Zr₃Co₂In₃ (space group P6̄2m, No. 189) by DFT-r2SCAN → computed band gap E_g 0.00 eV